| crystal | space group | method | magnetic moment [μ_B/atom] |
|---|---|---|---|
| CaLi₂O₂ | No. 164 | BEEF-vdW | 0.00 |
| Rh3Ir | Pnnm | DFT-PBE | 0.00 |